Computed values

## Cd3ZnSb4P4 (P1)
r2SCAN+SOC results
energy of mixing from CdSbP and ZnSbP in the C2 structure: 0.255 meV/atom